formula	system	theory	remark	result
reaction IrCp(CO)2* → IrCp(CO)* + CO* on Ir(211) precovered with 7.7 CO per nm²	periodic surface cell of 1.82 square nanometres	r²SCAN+rVV10//rev-vdW-DF2	the same calculation in rev-vdW-DF2 missed its lab check on clean surfaces' barriers	transition-state level on the energy profile, with the gas-phase reactant as zero -3.55 eV; ΔE_TS relative to the clean surface (gas-phase reference for both) 1.90 eV
the reaction Ru(cymene)(tmm)* → Ru(cyclo[C(C(CH3)2)CHCHC(CH3)CHCH])(tmm)* + H* on Ru(0001) precovered with 5.0 O per nm²	1.59 nm² cell, cymene: p-cymene, tmm: trimethylenemethane	RPBE//rev-vdW-DF2	any barrier to entering the layer is left out	transition-state level on the energy profile, with the gas-phase reactant as zero 2.15 eV
the reaction Rh(C2H4)2(Cp)* → Rh(C2H4)2* + (Cp)* on Rh(211) precovered with 7.9 O per nm²	1.78 nm² cell	r²SCAN+rVV10//rev-vdW-DF2	the same calculation in rev-vdW-DF2 missed its lab check on clean surfaces' barriers; the layer rearranges into a higher form than its reference, and a lower one may exist; only an estimate, as no saddle converged; the slab's lower magnetic state isn't used; the top lies below the separated reactants or products	transition-state level on the energy profile, with the gas-phase reactant as zero -1.78 eV
the reaction CH3CH2I* → CH2CH2I* + H* on Mo(110) precovered with 1.7 C6H6 per nm²	1.75 nm² cell	rev-vdW-DF2	this method missed its lab check on clean surfaces' barriers; any barrier to entering the layer is left out; the saddle is mainly another motion than the bond's breaking; a reactant or product has no intact minimum; further bonds break past the saddle	transition-state level on the energy profile, with the gas-phase reactant as zero -1.30 eV